1. amorphous InGaZnO4 (cooled at 3 K/ps), O atom (bonded to 1 In and 2 Ga at 1.86 to 2.27 Å), defect-free, quenched sample 1: HSE06 on r2SCAN geometries (remark: such values missed their lab check; a learned potential made the glass) oxygen-17 quadrupolar coupling C_Q 6.06 MHz